With DFT (PBEsol), we obtain for CsH2O8P2Sc [P2_1/c, no. 14] (uniaxial ε_[100] = +4.5%, ε_⊥ = 0) an energy relative to the unstrained cell of 7.752 meV/atom and a uniaxial stress, positive in tension of 4.282 GPa.

Calculations on TaSi7C3Ge5 [R3m] with PET-MAD-S 1.6 (machine-learned potential) yield a bulk modulus of 110 GPa.

With r2SCAN meta-GGA, we obtain for monoclinic Cu2SiS3 [Cc] (+3% biaxial strain in the (001) plane) an electron effective mass of 0.24 m_e.

Calculations on Ru7Co [Fm-3m] with DFT (PBEsol) yield a density of states within about 0.2 eV of the Fermi level of 1.052 states/eV per atom.

Calculations on C18H12Br4 [P-1, no. 2] with r²SCAN+D3(BJ) yield a lattice constant a of 7.067 Å, a lattice constant b of 7.498 Å, a lattice constant c of 8.933 Å, a density of 2.119 g/cm³, a mean distance to the nearest neighbour of 1.234 Å and a shortest distance from C to its first shell of neighbours of 1.080 Å.

Calculations on D019 Ir3Mo (-1.5% strain applied along the [1-100] axis) with DFT (PBEsol) yield a density of states within about 0.2 eV of the Fermi level of 0.579 states/eV per atom, an energy relative to the unstrained cell of 5.857 meV/atom and a uniaxial stress, positive in tension of -8.842 GPa.

With DFT (PBEsol), we obtain for Pb3SnCd2Te6 [P3m1] a density of states within about 0.4 eV of the Fermi level of 0.153 states/eV per atom.

With DFT (PBEsol), we obtain for orthorhombic tridymite (silica) [C222_1, no. 20] (+1% strain applied along the [100] axis) (remark: doubtful) a hole mass (harmonic mean over directions) of 2.306 m_e.